Calculations on monoclinic IrPSb in P21/c, #14 (+1.6% (001) biaxial strain) with DFT (PBEsol) yield a me* of 0.50 mₑ.
With r2SCAN meta-GGA, we obtain for monoclinic BaGeNa2SSe3 in Cm, #8 (+2% (001) biaxial strain) a me* of 0.51 mₑ.
Calculations on boron subarsenide (AsB6) (sheared by +2.25% between the [0001] and [11-20] axes) with DFT (PBEsol) yield a me* of 0.33 mₑ.
Calculations on trigonal O6Sn2Zr in P-31m, #162 with mBJ yield a me* of 1.09 mₑ.
Calculations on monoclinic H2HfS2 in C2/m, #12 with DFT-LDA (remark: doubtful) yield a me* of 0.56 mₑ.
With DFT (PBEsol), we obtain for triclinic GaMgSScSe2Te in P1, #1 (in the unit cell of MgGaAlSe2STe) a me* of 0.58 mₑ.
Calculations on monoclinic Ag2Se2SiTe2Zn in C2, #5 with PBEsol+U yield a me* of 0.06 mₑ.
With PBEsol+D3, we obtain for rhombohedral Br2INa in R-3m, #166 (remark: doubtful: it relaxed to a cell whose proportions differ from the given one's by over 8%) a me* of 0.35 mₑ.
With DFT (PBEsol), we obtain for tetragonal Ca2OS in I-42d, #122 a me* of 0.34 mₑ.
With r2SCAN meta-GGA, we obtain for cubic Ag4O4STe in P213, #198 (pressurized to 20 GPa) a me* of 0.36 mₑ.
Calculations on rhombohedral FeLa2LiO6 in R-3, #148 with PBEsol+SOC (remark: not the ground state) yield a me* of 1.13 mₑ.
With r2SCAN+D3(BJ), we obtain for triclinic C7H16F3NO3S in P-1, #2 (remark: doubtful: the cell isn't fully relaxed) a me* of 1.09 mₑ.
Calculations on CO2 in Pa-3 (+3% uniaxial strain along [110], other dimensions held) with HSE06+D3 yield a me* of 0.71 mₑ.
With DFT-LDA, we obtain for monoclinic Al5InSb6 in Pm, #6 (+0.5% (001) biaxial strain) (remark: doubtful: the result may have an error that comes from the set-up or the analysis) a me* of 0.15 mₑ.
Calculations on trigonal INiO6Rb in P312, #149 (pressurized to 3 GPa) with r2SCAN meta-GGA yield a me* of 2.95 mₑ.
Calculations on orthorhombic Cl2HNa in Pnnm, #58 (+4.5% strain along [010], no Poisson relaxation) with HSE06 hybrid DFT yield a me* of 0.43 mₑ.
Calculations on trigonal C2SiZr in P3m1, #156 (-0.75% (0001) biaxial strain) with DFT (PBEsol) (remark: doubtful: the gap is so narrow that the bands may be inverted) yield a me* of 0.28 mₑ.
Calculations on orthorhombic MgN2Si in Pna21, #33 ([001] axis strained uniaxially by +0.8%) with mBJ yield a me* of 0.39 mₑ.
With rMS-RPBEl, we obtain for cubic BiNaO6PbTi in F-43m, #216 a me* of 0.34 mₑ.
With HSE06 hybrid DFT, we obtain for tetragonal At6K2Te in I4/m, #87 a me* of 0.42 mₑ.
Calculations on monoclinic Sn2Te5 in C2/m, #12 with LAK yield a me* of 0.19 mₑ.
Calculations on orthorhombic Cu2PbSeSnTe3 in Ama2, #40 with r2SCAN meta-GGA yield a me* of 0.66 mₑ.
Calculations on rhombohedral Ba2ClN in R-3m, #166 with DFT-LDA yield a me* of 0.57 mₑ.
With TASK, we obtain for Sn2GeSi5 in Amm2 (remark: doubtful) a me* of 0.27 mₑ.
Calculations on orthorhombic C6H2Br2N2O in P212121, #19 (pressurized to 1 GPa) with OFR2 yield a me* of 3.98 mₑ.
Calculations on ZnGa2SnO6 in R3 with AM05 yield a me* of 0.21 mₑ.
With HSE06+D3(BJ), we obtain for triclinic C3H6Cl6Si3 in P-1, #2 (pressurized to 1 GPa) (remark: doubtful: the cell isn't fully relaxed) a me* of 2.20 mₑ.
Calculations on rhombohedral INaO2Sr2 in R-3m, #166 with DFT (PBEsol) yield a me* of 0.47 mₑ.
Calculations on monoclinic F4Ge in C2/c, #15 with HSE06+D3 yield a me* of 0.73 mₑ.
Calculations on H3PO4 in Cm (at 2 GPa) with mTASK yield a me* of 0.55 mₑ.
Calculations on PbH3Cl in Cmc21 (at 1 GPa) with HSE06+D3 yield a me* of 0.39 mₑ.
With r2SCAN meta-GGA, we obtain for monoclinic I6K2Sn in P21/c, #14 a me* of 0.69 mₑ.